{"formula": "Be3ZnSe4", "sg": "P-43m", "xc": "optB88-vdW", "remark": "without LO-TO splitting", "ω_max(Γ) [1/cm]": 536}
{"formula": "TiTaNi2Al4", "sg": "Pmm2", "case": "uniaxial [001] strain of -3%", "xc": "r²SCAN", "electronic density of states near the Fermi level (within about 0.2 eV) [states/eV per atom]": 0.772, "strain energy [meV atom⁻¹]": 8.205, "tension-positive uniaxial stress [GPa]": -5.475}
{"formula": "ZnC2N2S2", "sg": "C2/m", "xc": "r2SCAN+rVV10", "Hill shear modulus [GPa]": 12.69, "E_Hill [GPa]": 32.63, "frequency of the highest optical mode at Γ in the computed cell [1/cm]": 2183, "Voigt-Reuss-Hill Poisson ratio ν_VRH": 0.286}
{"formula": "TiMo2SnS8", "sg": "P2/m", "xc": "rVV10", "electronic density of states near the Fermi level (within about 0.4 eV) [states/eV per atom]": 0.570, "spin polarization ratio near the Fermi energy [%]": 7.95, "Hill shear modulus [GPa]": 25.86, "E_Hill [GPa]": 63.80, "frequency of the highest optical mode at Γ in the computed cell [1/cm]": 345.5, "largest single-site spin moment (m_max) [Bohr magnetons]": 0.864}
{"formula": "LaAl3", "sg": "Pmmn", "xc": "WC", "remark": "doubtful: it includes the strain energy of another functional's geometry", "E − E(P63/mmc) [meV atom⁻¹]": 49.92}
{"formula": "In5P4As", "sg": "Imm2", "xc": "r2SCAN+D3(BJ)", "theoretical electronic band gap [eV]": 0.9}
{"formula": "OsPSb", "sg": "Pmn2_1", "xc": "LDA", "remark": "doubtful: it includes the strain energy of another functional's geometry", "formation enthalpy [eV per atom]": -0.3}
{"formula": "Nb2PtAu", "sg": "I4/mmm", "xc": "r2SCAN+rVV10", "electronic density of states near the Fermi level (within about 0.2 eV) [states/eV per atom]": 0.616, "average band velocity magnitude at EF [10⁵ m/s]": 5.796, "Drude ħω_p (rms average over x, y and z) [eV]": 6.151, "Drude plasma frequency for light polarized in the basal plane [eV]": 6.298, "bare c-axis plasma frequency ωp,c [eV]": 5.845, "product of resistivity and electron mean free path, averaged over directions [10⁻¹⁶ Ω m²]": 8.975}
{"formula": "MgCu3S2Te2", "sg": "R3m", "xc": "vdW-DF3-opt2", "electronic density of states near the Fermi level (within about 0.2 eV) [states/eV per atom]": 0.557}
{"formula": "NaCa2BiO", "sg": "P4/mmm", "xc": "PET-OMAD-S+D3(BJ) (machine-learned potential)", "remark": "without LO-TO splitting", "ω_max(Γ) [1/cm]": 363}
{"formula": "In2Ga2As3Sb", "sg": "P3m1", "case": "pressurized to 1 GPa", "xc": "r²SCAN", "theoretical electronic band gap [eV]": 0.0}
{"formula": "WNb5", "sg": "C2/m", "xc": "WC", "electronic density of states near the Fermi level (within about 0.2 eV) [states/eV per atom]": 1.221}
{"formula": "HfMn3P2", "sg": "I4mm", "case": "on the lattice of HfTi3P2", "xc": "r²SCAN", "remark": "without LO-TO splitting", "ω_max(Γ) [1/cm]": 308}
{"formula": "VFeO3", "sg": "R3", "xc": "SevenNet-0 (machine-learned potential)", "C11 [GPa]": 129.4, "C12 [GPa]": 137.4, "C13 [GPa]": 91.76, "C33 [GPa]": 176.2, "C44 [GPa]": 31.56}
{"formula": "BiNbO4", "sg": "Pbcn", "xc": "r²SCAN", "calculated density [g/cc]": 7.143, "average distance from each atom to its closest neighbor [Å]": 1.988, "length of lattice vector a [Å]": 5.196, "unit-cell edge length b [Å]": 12.68, "cell parameter along the c axis [Å]": 5.166, "average nearest-neighbor distance at the 4-coordinate Nb site [Å]": 1.931, "observed": "BiNbO4 (phase not stated): density 7.297 g/cm³ (from XRD lattice parameters)"}
{"formula": "Bi2Sb2S2TeSe3", "sg": "Cm", "xc": "rVV10", "Hill shear modulus [GPa]": 20.81, "E_Hill [GPa]": 52.34, "frequency of the highest optical mode at Γ in the computed cell [1/cm]": 229.2, "mixing enthalpy with respect to C2/m BiSbSTe2 and C2/m BiSbSSe2 [meV atom⁻¹]": -8.830, "Voigt-Reuss-Hill Poisson ratio ν_VRH": 0.257}
{"formula": "Lu2S3", "sg": "R-3", "xc": "PBEsol", "theoretical lowest direct band-gap energy E_dir [eV]": 2.509}
{"formula": "BaMg5P4", "sg": "P-3m1", "xc": "SG4", "total (electronic + ionic) dielectric constant": 19}
{"formula": "Al4PAs3", "sg": "Pm", "xc": "PET-OMAD-S (machine-learned potential)", "formation enthalpy [eV per atom]": -0.5}
{"formula": "Nb3MoS8", "sg": "R3m", "case": "(0001) biaxial strain, ε = +3%", "xc": "HSE06+D3(BJ)", "atomic volume [A^3/atom]": 18}
{"formula": "BaSnSb2O8", "sg": "P-3m1", "xc": "PBEsol+D3(BJ)", "bulk modulus K [GPa]": 65}
{"formula": "Al4AsBi3", "sg": "Pmm2", "xc": "r²SCAN", "remark": "doubtful: the gap is so narrow that the bands may be inverted", "CBM effective mass [mₑ]": 0.03}
{"formula": "InGaCdO4", "sg": "Imma", "xc": "HSE06", "theoretical lowest direct band-gap energy E_dir [eV]": 2.746}
{"formula": "Ta4GeSi", "sg": "I422", "xc": "PBEsol", "electronic density of states near the Fermi level (within about 0.2 eV) [states/eV per atom]": 0.568, "Hill shear modulus [GPa]": 107.0, "E_Hill [GPa]": 276.6, "C11 [GPa]": 334.2, "C12 [GPa]": 176.8, "C13 [GPa]": 163.2}